Computed values

Calculations on an O atom (bonded to 1 In, 1 Ga and 1 Zn; 2.94 Å from the defect) at interstitial H (charge -1; as H on metal; nearest metals In at 1.9 Å, In at 2.0 Å, Zn at 3.3 Å, Zn at 3.3 Å and Ga at 3.3 Å) in InGaZnO4 with an amorphous structure with r²SCAN (remark: such values missed their lab check; a learned potential made the glass; usually not the lowest form at this charge; the sign means little, as η is near 1) yield a C_Q(¹⁷O) of 3.92 MHz and a η (EFG) of 0.93.